a-SiO₂ with a surface OH coverage of 4.1 per nm², tetrakis(dimethylamido)titanium adsorbed on a full inhibitor layer of bis(dimethylamino)dimethylsilane (bound by SiMe2(NMe2)2 + H* → SiC4H12N* + C2H7N; 2.1 per nm²), less one molecule per cell,, lateral cell area 1.45 nm², under 10 Pa of gas by transition-state theory on ωB97M-V//r²SCAN+rVV10 (remark: not checked against measurements; one patch of a glass that a learned potential made; the reference layer relaxed to a lower form; the slab has a lower form; with estimated vibrations) -> common logarithm of the fraction of sites occupied by the intact molecule at equilibrium at 250 °C, disregarding reactions -7.6
β-phase Si₃N₄(0001) with 6.0 NH₂ and 6.0 NH per square nanometre and SiH₄ adsorbed on it, non-dissociative adsorption, θ = 0.67 nm⁻² by r²SCAN+rVV10 -> deformation energy of the substrate 0.01 eV, E_def(adsorbate) 0.01 eV, interaction energy of the deformed adsorbate and surface -0.25 eV, nonlocal vdW term of the adsorption energy -0.15 eV, ΔZPE of adsorption 0.05 eV, largest harmonic wavenumber of the adsorbed species 2277 1/cm
initially clean bixbyite Y₂O₃(111) after adsorption of 4.6 HCl/nm², reaction HCl(g) → HCl(surface, split or whole), simulation cell with a 1.94 nm² cross-section parallel to the surface by RPA@PBEsol//r²SCAN+rVV10 (remark: not checked against measurements; a rebuilt layer, which a real surface needn't reach) -> coverage-averaged reaction energy, 0 → this coverage -2.40 eV
Al₅Mo intermetallic (space group R-3c), point defect V(Al) by PBEsol (remark: the same calculation in r2SCAN missed its lab check on diffusion in compounds) -> migration barrier in the basal plane 0.47 eV, basal-plane diffusion activation energy Q, E_f + Em, stoichiometric composition at 300 °C 1.37 eV, migration energy Em (∥ c) 0.64 eV, Ea of diffusion along [001], formation energy included, stoichiometric material at 300 °C 1.54 eV
Pd₂Si (palladium silicide) (space group P-62m), point defect Oᵢ, minimum-energy O site, 2 Si in the coordination shell, Si dislodged from host lattice sites, O₂ as source gas by r2SCAN (remark: not checked against measurements) -> solution energy E_sol excluding zero-point energy -0.58 eV, ZPE-corrected solution energy -0.56 eV
an O vacancy in amorphous In-Ga-Zn oxide (In:Ga:Zn = 4:1:1), 174-atom sample no. 5 by HISS + transition-state theory with r²SCAN prefactors (remark: a learned potential made the glass; not checked against measurements; a lower path may be missing) -> log D (base 10, D in cm²/s) for the +2 charge state at 100 °C -23.9, log D (base 10, D in cm²/s) for the +2 charge state at 200 °C -19.0, log D (base 10, D in cm²/s) for the +2 charge state at 300 °C -15.8, log D (base 10, D in cm²/s) for the +2 charge state at 400 °C -13.6
interstitial V in amorphous TiN, initial guess: largest voids, structure relaxed, mean across sites by r2SCAN (remark: not checked against measurements; a learned potential made the glass) -> formation energy with μ_V = E(bulk V) -0.25 eV
XeF₂ adsorbed on OH-terminated amorphous HfO₂ (6.7 OH nm⁻²), coverage 0.84 per nm², reacted: split into Xe (unbound) and 2 × F (on Hf), 2 Xe-F bonds opened by rev-vdW-DF2//r²SCAN+rVV10 (remark: not checked against measurements; one small patch, and a learned potential made the glass; other products may be lower) -> reactive adsorption energy from the gas (negative if exothermic) -2.54 eV
clean Si(001)-2×1 (4-dimer supercell), reaction AsH3(g) → AsH2* + H* (dissociative adsorption) at the two atoms of one dimer (bare Si and bare Si), cell cross-section 1.18 nm² parallel to the surface by r²SCAN+rVV10 -> d(As–Si) at the TS (bond formed) 2.40 Å, d(H–Si) at the TS (bond formed) 2.15 Å, TS bond length of the As–H bond that is cleaved 1.63 Å, lower-bound estimate of the transition structure's imaginary frequency 844 1/cm
bare Mo(110), reaction MoO2Cl2 → MoO2Cl* + Cl* at a full inhibitor layer of butanoic acid (bound by nPrCOOH → C4H7O* + O* + ½ H2; 3.9 per nm²), 1.54 nm² cell by optB88-vdW//r²SCAN+rVV10 (remark: not checked against measurements; the inhibitors move aside, over an unknown barrier) -> reaction energy to the adsorbed products, relative to the separated reactants -1.34 eV
gaseous Mo(NtBu)(NMe2)2⁻, doublet, anion of: (tert-butylimido)bis(dimethylamido)molybdenum by PBE0-D3(BJ)//ωB97X-D3(BJ) -> quartet-state electronic energy with respect to the doublet state 0.20 eV
hydroxylated m-ZrO₂(-111) surface (4.5 bridging OH/nm²), MoO2Cl2 adsorbed on a full inhibitor layer of butylphosphonic acid (bound by BuPO3H2 + OH* → PC4H10O3* + H2O; 4.5 per nm²), less one molecule per cell,, cell footprint 1.33 nm² by transition-state theory on r²SCAN+rVV10 (remark: not checked against measurements; the reference layer relaxed to a lower form; with estimated vibrations) -> Arrhenius desorption activation energy of the intact molecule at 400 °C 0.95 eV, log10(A_des / s⁻¹) for molecular desorption at 400 °C 18.7, base-10 logarithm of the rate constant for desorption of the intact molecule in s⁻¹ at 250 °C 9.5, base-10 logarithm of the rate constant for desorption of the intact molecule in s⁻¹ at 400 °C 11.5, base-10 logarithm of the rate constant for desorption of the intact molecule in s⁻¹ at 550 °C 12.8